Crystal, Symmetry, Method, Remark, E(α = 1 μm⁻¹) [eV]
CdInSbTe, R3m, "r2SCAN with independent particles and HSE06's gap, where absorption reaches 1 per μm", -, 1.09
pseudowollastonite-type SrGeO3, -, "r2SCAN with independent particles and HSE06's gap, where absorption reaches 1 per μm", "by direct transitions alone, 0.25 eV above the indirect gap", 5.57